TiRhGe, slab cut parallel to the (11-20) plane, about 9 Å thick, orientation given in the ordered crystal's axes, with cobalt in place of the outermost rhodium by PBEsol => mean density of states in a window of roughly ±0.2 eV centred on E$_{F}$ 0.856 states/eV per atom, spin polarization P close to the Fermi level -1.85 %, maximum atom-resolved spin moment 0.786 Bohr magnetons
TiIrAu(1 0 0) surface in C2/m, 8.7 Å thin film by GAM => mean density of states in a window of roughly ±0.2 eV centred on E$_{F}$ 1.045 states/eV per atom